First-principles data

Q: What does rev-vdW-DF2 give for a 5-layer stack of MoS2 in AbA BaB CbC BcB CbC stacking (sites lettered from the bottom, anions in capitals) (remark: not checked against measurements)?
A: The valence band maximum with respect to the top-surface vacuum level is -5.513 eV and the CB edge position vs. top vacuum level is -4.588 eV.

Task: estimate the DFT (r2SCAN) result for a free-standing 1.34 nm thick (010) film of NiSi (Pnma) (8 atomic layers, 300 K, current along [100]) (remark: not checked against measurements).
Answer: width-normalized ballistic conductance 10.3 G₀/nm, ballistic electrical conductance divided by cross-section area 0.598 ×10¹⁵ S/m², (G_bal/A)/(G_bal/A)_bulk 0.924 and (σ/τ)/(σ/τ)_bulk at equal constant τ 0.656

Task: estimate the DFT (r2SCAN) result for an O atom (bonded to 2 In and 1 Ga; 2.73 Å from the defect) at an O vacancy (charge 0; the missing O was bonded to 2 In and 1 Ga; nearest metals In at 1.6 Å, In at 1.8 Å, Ga at 2.2 Å, Ga at 3.6 Å and Ga at 3.7 Å) in amorphous In-Ga mixed oxide with a molar In-to-Ga ratio of 1:1 (remark: not checked against measurements; a learned potential made the glass; with the core hole its sign may differ).
Answer: O 1s binding energy shift without final-state effects, relative to the O average in the defect-free film 0.31 eV and O 1s binding energy shift without final-state effects, relative to the same atom in the absence of the defect 0.41 eV

Q: What does one-shot HSE06 on r2SCAN+rVV10 orbitals and geometries give for the 5-cation-layer free-standing (111) slab of cubic P-43m ZrO2 (bare, held to its symmetry) (remark: not checked against measurements)?
A: The bulk energy of the parent phase with respect to monoclinic P21/c bulk is 126.6 meV per cation.

Q: What does transition-state theory on HSE06-D3(BJ)//r2SCAN+rVV10 give for the reaction O-H* + Hf(MeCp)2Me(OMe) → O-Hf(MeCp)2Me* + MeOH (Hf(MeCp)2Me(OMe) = methoxo(methyl)bis(methylcyclopentadienyl)hafnium) at a full inhibitor layer of trimethoxy(propyl)silane (bound by Si(nPr)(OMe)3 + H* → SiC5H13O2* + CH4O; 2.8 per nm²), less one molecule per cell, on amorphous SiO2 surface bearing 4.1 OH groups per nm² (1.45 nm² cell, gas at 10 Pa) (remark: not checked against measurements; one patch of a glass that a learned potential made; the slab has a lower form; with estimated vibrations)?
A: The Arrhenius activation energy of the reaction from the adsorbed state at 250 °C is 0.92 eV, the log10[k(250 °C)/s⁻¹] for the adsorbed precursor state reacting is 1.2 and the log10 of the reaction probability per surface collision at 250 °C is -9.9.

Task: estimate the PBEsol on HSE06 geometries result for silver on a lattice site (AgSi) in Si (charge 0, spin 1/2, about Cs symmetry, nucleus: Si with 4 Si at 2.35 to 2.36 Å, 6.71 Å from the atom with the most spin, mean of 2 alike) (remark: not the lowest state that a search found; not HSE06's ground state; may be spin-contaminated; sensitive to the k-mesh; rough, as it's sensitive to the k-mesh; the isotropic part lacks core polarization).
Answer: A_iso(²⁹Si) -16.8 MHz and b(²⁹Si) (A∥ = a + 2b) -3.21 MHz

Q: What does r2SCAN+rVV10 give for WOCl4/Ir(111), clean surface (coverage 0.98 per nm², intact) (remark: partly dissociated, with a bond stretched by over 18%; at best metastable, as a reacted form is lower in r2SCAN+rVV10)?
A: The minimum W-Ir distance between adsorbate W and surface Ir is 2.50 Å, the minimum Cl-Ir distance between adsorbate Cl and surface Ir is 2.38 Å, the minimum O-Ir distance between adsorbate O and surface Ir is 2.08 Å, the largest-magnitude change in W-Cl bond length on adsorption (signed) is 0.494 Å and the largest-magnitude change in W-O bond length on adsorption (signed) is 0.095 Å.

Task: estimate the HSE06 ΔSCF result for an Al atom (bonded to 1 H at 1.69 Å and 4 O at 1.84 to 1.92 Å; bonded to the added H; 3.6 Å into the amorphous Al2O3 from the interface) at interstitial H (charge -1; 2.3 Å into the amorphous Al2O3 from the interface) in a stack of amorphous Al2O3 with an orthorhombic Hf0.5Zr0.5O2(100) overlayer (remark: atoms' shifts narrowly missed their lab check; one small model of the interface; the alloy is an ordered stand-in; includes a wider rearrangement of the stack; atoms move off their sites; the frozen core made Al's shifts 12% off in test molecules).
Answer: Al 2p core-level shift relative to the same atom in the defect-free structure -0.48 eV